Computed values

At the MN15-L level, Hf<sub>4</sub>TaSe<sub>8</sub>Te<sub>2</sub> in P3m1, #156 shows a density of states within about 0.4 eV of the Fermi level of 0.270 states/eV per atom.

According to SOGGA11, C<sub>6</sub>H<sub>4</sub>N<sub>2</sub>Se in P2<sub>1</sub>/c, #14 (at 6 gigapascals) (remark: doubtful) has a hole mass (harmonic mean over directions) of 4.013 m_e.

At the HSE06 hybrid DFT level, SrMg<sub>2</sub>Li<sub>6</sub> in Immm, #71 shows a formation energy of 0.1 eV per atom.

According to GGA-PBEsol, V<sub>2</sub>FeIr<sub>9</sub> in P4/mmm, #123 (remark: not the ground state; without LO-TO splitting) has a highest zone-center phonon of 266 cm⁻¹.